According to PBEsol+DMFT, tetragonal Zn₂LiRu in P4/mmm has a largest screened d-shell local moment in the paramagnetic phase of 0.094 μ_B, a maximum short-time (τ = 0) d-shell moment of 1.335 μ_B and a m*/m_band of 1.173.

At the PBEsol+DMFT level, NaScRuH6 in F-43m shows a largest screened d-shell local moment in the paramagnetic phase of 0.056 μ_B and a maximum short-time (τ = 0) d-shell moment of 1.294 μ_B.